Compound	Symmetry	System	Theory	Result
GaWTe3	P3	-	HSE06	calculated band gap 1.30 eV
Cs3O5V	No. 19	-	r²SCAN	bulk modulus B 27 GPa
Mn13Si2	No. 2	-	r²SCAN	formation enthalpy -0.07 eV/atom
Co5Eu	No. 62	-	r²SCAN	largest atomic magnetic moment 6.81 Bohr magnetons; magnetisation μ0M 0.21 T; absolute spin polarisation at the Fermi level 58 %; lowest energy among non-FM spin configurations, referenced to FM -52 meV per magnetic atom
Ni3Al2Si	P4/mmm	-	r²SCAN	magnetization M 0.00 μB per atom
ordered W0.5Mo0.5Se2	No. 6	-	r2SCAN+rVV10	mean atomic volume 20.7 Å³ per atom
NiPdSi2	No. 11	neutral nickel vacancy (VNi), nickel chemical potential at its upper limit	r²SCAN	formation enthalpy 1.79 eV
AgF5Sn	No. 15	-	r²SCAN	calculated band gap 1.84 eV
ordered Mg0.5Hg0.5S	No. 166	-	r²SCAN	calculated band gap 1.93 eV
ullmannite-type PdSSb	No. 198	-	r²SCAN	modulus of rigidity 36 GPa; Young's modulus of elasticity 97 GPa
AlCuP4	No. 14	-	r²SCAN	bulk modulus B 88 GPa
U3V2O11(SeO4)3	C2	-	r2SCAN+rVV10	mass per unit volume 5.02 g/cm3; decomposition energy ΔEd (compound minus competing phases) 30 meV per atom; cohesive energy Ec 5.33 eV/atom
Os2P2Th	No. 154	-	r2SCAN+rVV10	formation enthalpy -0.90 eV/atom
AsCTh2	No. 194	-	r2SCAN+rVV10	mass per unit volume 9.86 g/cm3; decomposition energy ΔEd (compound minus competing phases) 85 meV per atom; cohesive energy Ec 6.81 eV/atom; DOS(EF) 0.52 per eV per atom
GaMgNi2	No. 225	(331) slab, spin polarisation off	r²SCAN	work function φ 4.13 eV
Co7Fe3	No. 65	-	r²SCAN	bulk modulus B 201 GPa